Formula	System	Functional	Result
(110)-oriented aluminum with 13.3 × 10¹⁴ oxygen atoms/cm² added to its bare surface	recoil ejection of O from the surface, kick along the outward normal to the O atom, which has 2 O-Al bonds to the surface and is outermost, 0.90 nm² cell at 0 K, one trajectory after a recoil of 10.72 eV	r2SCAN molecular dynamics	kinetic energy of the O along the normal (at 4.86 fs) 9.05 eV; kinetic energy of the O along the normal (at 10.49 fs) 5.68 eV; kinetic energy of the O along the normal (at 16.59 fs) 3.04 eV; kinetic energy of the O along the normal (at 26.66 fs) 1.75 eV; kinetic energy of the O along the normal (at 39.33 fs) 1.11 eV; kinetic energy of the O along the normal (at 54.89 fs) 0.78 eV
TiN(100), initially bare, with N swapped for 2 O at 11.2 nm⁻²	recoil ejection of O from the surface, kick along the outward normal to the O atom, which has 2 O-Ti bonds to the surface and lies 0.08 Å below the highest atom, 0.71 nm² cell at 0 K, one trajectory after a recoil of 11.31 eV	r2SCAN molecular dynamics	kinetic energy of the O along the normal (at 4.71 fs) 9.91 eV; kinetic energy of the O along the normal (at 9.97 fs) 7.06 eV; kinetic energy of the O along the normal (at 15.22 fs) 4.71 eV; kinetic energy of the O along the normal (at 22.88 fs) 3.17 eV; kinetic energy of the O along the normal (at 31.93 fs) 2.16 eV; kinetic energy of the O along the normal (at 42.42 fs) 1.48 eV